We ran DD-PBE0 on HSE06 geometries on F on O's site next to interstitial F in monoclinic ZrO2 (P21/c) (charge -1, spin 1/2, on the O site with 3 Zr at a mean 2.09 Å, about C1 symmetry) and found that its total fluorine spin population is 0.03 electrons, its total oxygen spin population is 0.24 electrons and its total zirconium spin population is 0.73 electrons.